{"formula": "Y4PdTe2Se", "sg": "P2/m", "xc": "r2SCAN+rVV10", "imaginary part of the interband dielectric function at 3 eV": 6.4, "imaginary part of the interband dielectric function at 5 eV": 9.4}
{"formula": "C4H13N3NiO6V2", "sg": "P-1, no. 2", "xc": "r2SCAN+rVV10", "Ni-site V_zz [×10²¹ V/m²]": 1.35, "η_Q(Ni)": 0.59, "abs(C_Q) for Ni [MHz]": 5.29, "frequency of the uppermost Ni NQR line [MHz]": 2.79}
{"formula": "Mg(N3)2·6H2O", "sg": "Fmmm, no. 69", "xc": "r2SCAN+rVV10", "oxygen 2p occupation number per atom": 5.1, "DOS-weighted average of E − E_VBM over occupied O 2p states [eV]": -4.17, "nitrogen 2p occupation number per atom": 3.2, "DOS-weighted average of E − E_VBM over occupied N 2p states [eV]": -3.99, "hydrogen 1s occupation number per atom": 0.4, "DOS-weighted average of E − E_VBM over occupied H 1s states [eV]": -7.50}
{"formula": "SrPdAl", "sg": "Pbcm", "xc": "DFT-r2SCAN", "average Bader charge of Sr [e]": 1.27, "average Bader charge of Pd [e]": -2.17, "average Bader charge of Al [e]": 0.91}